Ge3Si [P63mc] was studied in revPBE, where its calculated electronic band gap equals 0.15 eV. As measured, unstrained AlP (zincblende, F-43m) has a zone-centre TO phonon of 54.5 meV. zinc-blende aluminium phosphide (+2.25% biaxial strain in the (001) plane, other dimensions held) was studied in PET-OMAD-S (machine-learned potential) (remark: without LO-TO splitting), where its ω_max(Γ) equals 410 1/cm. Ta₂LiKO₆ [R32] was studied in MACE-MPA-0 (machine-learned potential), where its volume equals 12.4 A^3/atom. In experiments on Y2O3 (Ia-3), the band gap is 5.6 eV (approximate). Within GGA-PBE, A-type yttria [P3̄m1] is found to have a calculated electronic band gap of 4.24 eV. Within PBE+D3(BJ), PtTaS₂Se₂ [C2/m] is found to have a lattice constant a of 12.64 Å, a lattice parameter b of 3.545 Å, a lattice parameter c of 6.069 Å, a density ρ of 8.226 g/cc, a ⟨dNN⟩ of 2.473 Å and a β (conventional cell) of 117.4 °. GaScN₂ [P4/mmm] was studied in GGA-PBEsol, where its lattice constant a equals 3.086 Å, its lattice parameter c equals 4.397 Å, its density ρ equals 5.660 g/cc and its ⟨dNN⟩ equals 2.182 Å. Within LDA, SnSi₃O₈ [Cmmm] is found to have a conduction-band effective mass of 0.38 m_0. Within r2SCAN+D3(BJ), orthorhombic silicon disulfide is found to have a calculated electronic band gap of 3.13 eV. Within GGA-PBEsol, Bi₂LiKO₆ [R32] (at 3 GPa) is found to have a lattice constant a of 5.694 Å, a lattice parameter c of 14.12 Å, a density ρ of 7.038 g/cc, a ⟨dNN⟩ of 2.132 Å, a smallest first-neighbour distance of potassium of 2.446 Å and a longest K bond length in the first coordination shell of 2.446 Å. Within PET-OMat-S (machine-learned potential), In₃PAs₂ [P6₃mc] is found to have a volume of 28.6 A^3/atom. Mo4SSe6Te [Pm] (+4.5% uniaxial strain along [010]) was studied in SevenNet-l3i5+D3(BJ) (machine-learned potential), where its strain energy Es equals 11.69 meV/atom and its axial stress under uniaxial loading (tensile positive) equals 4.012 GPa. Within GGA-PBE, Sc₂PBr₃ [P4/mmm] is found to have a density of states within about 0.2 eV of the Fermi energy of 0.363 states/eV per atom, a Voigt–Reuss–Hill shear modulus of 31.76 GPa, a VRH-averaged elastic modulus E of 79.70 GPa, an elastic stiffness coefficient c11 of 120.3 GPa, an elastic stiffness coefficient c12 of 25.36 GPa and an elastic stiffness coefficient c13 of 10.13 GPa. AlCu₂Pt [Cmmm] was studied in SevenNet-l3i5 (machine-learned potential), where its softest optical mode frequency at q = 0 (negative if unstable) equals 84.84 1/cm. In2GaAlO6 [R3] (at 7.5 GPa) was studied in r²SCAN, where its volume equals 10.2 A^3/atom. Au₃Mn₃O₈ [R32] was studied in PET-OMat-S (machine-learned potential), where its softest optical mode frequency at q = 0 (negative if unstable) equals -101.1 1/cm. Within r²SCAN, GaTa [P4/mmm] is found to have a density of states within about 0.2 eV of the Fermi energy of 0.389 states/eV per atom and a mean Fermi velocity ⟨vF⟩ of 6.774 10⁵ m/s.